DFT results

At the r²SCAN+rVV10 level, a free-standing ZrO₂ slab (parent phase: tetragonal P42/nmc, orientation: (001), cation layers: 2) (reference cell for hkl: 3.6 × 3.6 × 5.2 Å, adsorbate loading per face: 2 H₂O per 26 Å²) (remark: not checked against measurements; the film left that phase as it relaxed, and what it became depends on the search; sensitive to the arrangement of H; the k-mesh can miss a band edge) shows an ionisation energy (mean of both faces) of 5.79 eV, an electron affinity (mean of both faces) of 1.06 eV and a calculated band gap (counting any surface states) of 4.73 eV.

At the r²SCAN+rVV10 level, a polar o-phase (Pca21) Hf₀.₅Zr₀.₅O₂ (111) film with 5 layers of metal ions and vacuum on both sides (polar c axis, alternating Hf and Zr planes, 1×2 supercell, 3 F⁻ adsorbed on the positive surface and 3 O replaced by F on the negative surface per 91 Å² cell) (remark: not checked against measurements; the k-mesh can miss a band edge) shows an ionisation energy (polarization's positive face) of 7.03 eV, an ionisation energy (polarization's negative face) of 6.43 eV, an electron affinity (polarization's positive face) of 3.02 eV, an electron affinity (polarization's negative face) of 2.42 eV and a calculated band gap (counting any surface states) of 4.01 eV.

According to one-shot HSE06 on r²SCAN+rVV10 orbitals and geometries, a free-standing (100) slab of antipolar orthorhombic (Pbca) HfO₂ with 5 cation layers (hkl relative to a 10.0 Å × 5.2 Å × 5.0 Å cell, unpassivated) (remark: not checked against measurements; the k-mesh can miss a band edge) has an ionisation energy (face with the higher vacuum level) of 8.19 eV, an ionisation energy (face with the lower vacuum level) of 7.95 eV, an electron affinity (face with the higher vacuum level) of 2.70 eV, an electron affinity (face with the lower vacuum level) of 2.45 eV and a calculated band gap (counting any surface states) of 5.50 eV.